Within r²SCAN+rVV10, an N atom (in NH2; bonded to 2 H, and to 2 Ru of the surface) of reacted NH (turned into NH2 (with H from the slab, on Ru)) on (0001) surface of ruthenium with every fcc hollow occupied by one hydrogen atom (coverage 0.99 per nm²) (remark: other products may be lower) is found to have a shortest bond length N-H of 1.01 Å, a longest bond length N-H of 1.02 Å, a bond length N-Ru (to the surface) of 2.09 Å and a height above the adsorbate-free surface's top heavy atom of 1.7 Å. Within r²SCAN+rVV10, a surface N atom (bonded to 2 H and Al, and to Al of the adsorbate; donating an H bond to N; level with the adsorbate-free surface's top heavy atom) beside the adsorbed product of the step N-H* + N-AlEt2* → (N)2AlEt* + C2H6 (earlier: AlEt3 monomer binds at N-H and loses Et as C2H6) on AlN(10-10), with one NH2 on each top Al and one H on each top N (coverage 1.08 per nm²) (remark: the product may have lower forms) is found to have a shortest bond length N-H of 1.02 Å, a longest bond length N-H of 1.03 Å, a bond length N-Al of 1.89 Å, a bond length N-Al (to the adsorbate) of 1.91 Å and a hydrogen-bond length from H to its acceptor (donated to N) of 1.93 Å. Within r²SCAN+rVV10, a surface N atom (bonded to 2 H, and to C of the adsorbate; donating an H bond to N; 0.9 Å above the adsorbate-free surface's top heavy atom) beside reacted CO (turned into CH2NO (with NH2 from the slab, on Si)) on Si(100)-(2×1), with one NH2 and one H on each dimer, and every NH2 on the same side of the row (coverage 0.85 per nm²) (remark: other products may be lower) is found to have a shortest bond length N-H of 1.01 Å, a longest bond length N-H of 1.02 Å, a bond length N-C (to the adsorbate) of 1.34 Å and a hydrogen-bond length from H to its acceptor (donated to N) of 2.01 Å. A surface N atom (bonded to 3 H and Si; donating an H bond to I, donating an H bond to N; level with the adsorbate-free surface's top heavy atom) beside reacted HI (split into I (with no bond to the surface) and H (on N)) on β-Si3N4(0001) with 6.0 NH2 and 6.0 NH per nm² (coverage 0.67 per nm²) was studied in r²SCAN+rVV10 (remark: other products may be lower), where its shortest bond length N-H equals 1.02 Å, its longest bond length N-H equals 1.06 Å, its bond length N-Si equals 1.83 Å, its hydrogen-bond length from H to its acceptor (donated to N) equals 1.78 Å and its hydrogen-bond length from H to its acceptor (donated to I) equals 2.35 Å. Within r²SCAN+rVV10, an N atom (in C4H12N, which has no bond to the surface; bonded to 3 H and C; donating 2 H bonds to O) of reacted BuNH2 (turned into C4H12N (with H from the slab, with no bond to the surface)) on TiN(111), with a full layer of O in the places of the next N, and H on one O in three (coverage 1.08 per nm²) (remark: an idealized termination; other products may be lower) is found to have a shortest bond length N-H of 1.02 Å, a longest bond length N-H of 1.08 Å, a bond length N-C of 1.48 Å, a shortest hydrogen-bond length from H to its acceptor (donated to O) of 1.52 Å and a height above the adsorbate-free surface's top heavy atom of 2.0 Å. An N atom (in CH5AlN; bonded to 2 H and Al; accepting an H bond from O) of the adsorbed product of the step O-AlMe2* + NH3 → O-AlMe(NH2)* + CH4 (earlier: AlMe3 monomer binds at O-H and loses Me as CH4) on α-cristobalite SiO₂(101) slab with single (Q3) silanols at a coverage of 4.9 nm⁻² (coverage 0.61 per nm²) was studied in r²SCAN+rVV10 (remark: the product may have lower forms), where its shortest bond length N-H equals 1.01 Å, its longest bond length N-H equals 1.02 Å, its bond length N-Al equals 1.85 Å, its hydrogen-bond length from H to its acceptor (accepted from O) equals 1.60 Å and its height above the adsorbate-free surface's top heavy atom equals 1.3 Å. Within r²SCAN+rVV10, an N atom (bonded to 2 H and N; donating an H bond to O) of intact adsorbed N2H4 on amorphous Al₂O₃ surface at a coverage of 7.2 OH per nm² (coverage 0.90 per nm²) (remark: one small patch, and a learned potential made the glass; the surface is metastable, as it has a lower form) is found to have a shortest bond length N-H of 1.01 Å, a longest bond length N-H of 1.02 Å, a bond length N-N of 1.44 Å, a hydrogen-bond length from H to its acceptor (donated to O) of 2.05 Å and a height above the adsorbate-free surface's top heavy atom of 0.3 Å. Within r²SCAN+rVV10, an N atom (bonded to 2 H and N; one of 2 alike) of gaseous hydrazine (N2H4) (isolated molecule) is found to have a shortest bond length N-H of 1.01 Å, a longest bond length N-H of 1.02 Å and a bond length N-N of 1.43 Å.